Computed values

According to PBEsol+SOC, K6CuSi2O8 (space group P-1) has a largest single-site spin moment (m_max) of 0.517 Bohr magnetons and a maximum absolute site-resolved orbital moment m_orb of 0.026 Bohr magnetons. At the DFT-HSE06 level, Ir substituting for Sn in δ-AuSn (space group P63/mmc) (1 in 16) shows a density of states within about 0.4 eV of the Fermi energy of 0.339 states/eV per atom. At the DFT-PBEsol level, In substituting for Hg in HgGeF6 (space group R-3) (1 in 4) (remark: doubtful) shows a total spin magnetic moment of the cell of 0.236 Bohr magnetons and a largest single-site spin moment (m_max) of 0.017 Bohr magnetons. At the PBEsol+DMFT level, Mn2Zn5Ga (space group Pbam) shows a highest long-lived on-site d-electron moment in the paramagnetic (PM) phase of 2.502 Bohr magnetons and a largest instantaneous d-shell moment m_inst of 2.892 Bohr magnetons. According to HISS, YRh2GaSi (space group P4/nmm) has a density of states within about 0.2 eV of the Fermi energy of 0.436 states/eV per atom. According to HISS, CaBSi (space group P-6m2) has a calculated VBM–CBM gap of 0.00 eV. According to HSEsol, Li2TeF6 (11-20) (space group P-31m) (d_slab = 10.1 Å) has an electron affinity χ of 2.70 eV. According to DFT-PBEsol, the (100) surface of Ag2TeI4 (space group I4/m) (8.0 Å film) has an electron affinity χ of 4.72 eV.